DFT results

compound	symmetry	theory	result
ScAl2	Cmmm	r²SCAN	abs. cross section per particle volume (small sphere in water, 400–700 nm) 14 μm²/μm³; abs. cross section per particle volume (small sphere in water, 700–1350 nm) 4.5 μm²/μm³
NaCeCu2Cl8	P-1	r2SCAN+U	Ce 5d PDOS per atom integrated over occupied states 1.9; Ce 4f PDOS per atom integrated over occupied states 0.9; mean energy of the filled cerium 4f states measured from the valence band edge -1.79 eV; Cu 3d PDOS per atom integrated over occupied states 9.5; mean energy of the filled copper 3d states measured from the valence band edge -1.55 eV; Cl 3p PDOS per atom integrated over occupied states 5.4
C11H11BF2O3S	P-1	r2SCAN+rVV10	energy separation between the two highest valence bands 0.04 eV
Rb3Cd2ZnF9	P-3m1	r²SCAN	zz component of the Cd electric-field-gradient tensor in its principal axis system -0.37 ×10²¹ V/m²; EFG asymmetry parameter η at the Cd site 0.00; zz component of the Zn electric-field-gradient tensor in its principal axis system 0.26 ×10²¹ V/m²; EFG asymmetry parameter η at the Zn site 0.00; magnitude of e²qQ/h at the Zn site 0.766 MHz; highest Zn NQR frequency 0.230 MHz
KNa2	P63/mmc	r²SCAN	bulk modulus B 6 GPa
L21 NdAu2In	-	r²SCAN	distance between the nearest gold and indium atoms 3.07 angstrom; distance between the nearest neodymium and gold atoms 3.07 angstrom
KReO4	I41/a	r²SCAN	electron DOS mass m_de 3.3 m_e; effective conduction band density of states (300 K) 1.5e+20 cm^-3; gap to the next-higher conduction band 0.07 eV; hole effective mass 7.9 m_e; m_dh* 15 m_e; 300 K effective density of valence-band states N_V 1.4e+21 cm^-3
Hf6Pd7Ga16	Fm-3m	r²SCAN	plasma energy 2.51 eV; v_F,rms 5.29 ×10⁵ m/s; bulk resistivity × electron mean free path 43.8 ×10⁻¹⁶ Ω m²